formula & case & method & remark & electron-impact total ionization cross section (TICS) at 10 eV [Å²] & electron-impact total ionization cross section (TICS) at 12 eV [Å²] & electron-impact total ionization cross section (TICS) at 15 eV [Å²] & electron-impact total ionization cross section (TICS) at 20 eV [Å²] & electron-impact total ionization cross section (TICS) at 30 eV [Å²] & electron-impact total ionization cross section (TICS) at 50 eV [Å²] \\
\hline
gaseous AsH(CF3) & name: hydrido(trifluoromethyl)arsenic & binary-encounter-Bethe (BEB) theory on Hartree-Fock orbitals with an ωB97M-V threshold & not checked against measurements & 0.0216 & 0.247 & 0.879 & 2.00 & 4.34 & 6.71 \\
gaseous InOBr & name: bromooxoindium & binary-encounter-Bethe (BEB) theory on Hartree-Fock orbitals with an ωB97M-V threshold & not checked against measurements & 0.133 & 0.613 & 1.94 & 4.16 & 6.76 & 9.05 \\
gaseous MoO2(OiPr) & name: isopropoxodioxomolybdenum & binary-encounter-Bethe (BEB) theory on Hartree-Fock orbitals with an ωB97M-V threshold & not checked against measurements; Hartree-Fock's electronic state may differ from DFT's & 0.0796 & 0.229 & 0.957 & 3.85 & 8.73 & 13.3 \\
gaseous Me2S2 & name: dimethyl disulfide & binary-encounter-Bethe (BEB) theory on Hartree-Fock orbitals with an ωB97M-V threshold & not checked against measurements & 0.303 & 1.10 & 2.59 & 5.52 & 9.60 & 12.7 \\
gaseous RuS2 & name: ruthenium disulfide & binary-encounter-Bethe (BEB) theory on Hartree-Fock orbitals with an ωB97M-V threshold & not checked against measurements; its ionization threshold is unsure; Hartree-Fock's electronic state may differ from DFT's; a ground state's spin is unsure & 0.148 & 1.07 & 2.80 & 5.56 & 8.94 & 11.3 \\
gaseous P(O)H2 & name: dihydridooxophosphorus & binary-encounter-Bethe (BEB) theory on Hartree-Fock orbitals with an ωB97M-V threshold & not checked against measurements & 0.0175 & 0.169 & 0.619 & 1.65 & 3.33 & 4.77 \\
gaseous NiCl2(NHMe2) & name: dichloro(dimethylamine)nickel & binary-encounter-Bethe (BEB) theory on Hartree-Fock orbitals with an ωB97M-V threshold & not checked against measurements; its ionization threshold is unsure; Hartree-Fock's electronic state may differ from DFT's & 0.0164 & 0.369 & 2.14 & 5.57 & 10.7 & 15.2 \\
gaseous TaHCl2 & name: dichlorohydridotantalum & binary-encounter-Bethe (BEB) theory on Hartree-Fock orbitals with an ωB97M-V threshold & not checked against measurements; Hartree-Fock's electronic state may differ from DFT's & 0.194 & 0.519 & 1.78 & 4.71 & 8.22 & 10.8 \\
gaseous SiH2(NHtBu)2 & name: bis(tert-butylamino)silane (BTBAS) & binary-encounter-Bethe (BEB) theory on Hartree-Fock orbitals with an ωB97M-V threshold & not checked against measurements & 0.262 & 0.786 & 2.87 & 9.14 & 18.8 & 27.0 \\